| compound | case | functional | remark | result |
|---|---|---|---|---|
| OH-terminated α-cristobalite SiO2(101) with 4.9 single Si-OH groups per nm² | band of the bend of OH bonded to Si (mixed with the motion of the slab's own bonds; Si-O stretch of OH bonded to Si; 8 modes per cell), cell covering 1.6 square nanometres | r2SCAN+rVV10 | such values missed their lab check in r2SCAN+rVV10 | harmonic wavenumber of the band's lowest mode 939 cm-1; harmonic wavenumber of the band's highest mode 986 cm-1; harmonic wavenumber (as seen by a field normal to the surface) 940 cm-1; harmonic wavenumber (as seen by a field parallel to the surface) 961 cm-1 |
| Si(100)-(2×1):H,NH2 (one of each per dimer, NH2 at the same end of every dimer in a row) | band of the rock of NH2 bonded to Si (mixed with the Si-N stretch of NH2 bonded to Si; the lower in wavenumber of 2 such; 3 modes per cell) at the reacting site after the step N-H* + MoO2Cl2 → N-MoO2Cl* + HCl, cell covering 1.2 square nanometres | r2SCAN+rVV10 | the product may have lower forms | harmonic wavenumber of the band's lowest mode 821 cm-1; harmonic wavenumber of the band's highest mode 834 cm-1 |